Simulation summary

magnesium hafnium oxide (MgHf2O5) in Cmcm, no. 63, vacancy on the hafnium sublattice by HSE06 => transition level above valence band (+2/+1) 1.08 eV, transition level below conduction band (+2/+1) 5.37 eV, transition level above valence band (+1/0) 1.36 eV, transition level below conduction band (+1/0) 5.10 eV, transition level above valence band (0/-1) 1.65 eV, transition level below conduction band (0/-1) 4.80 eV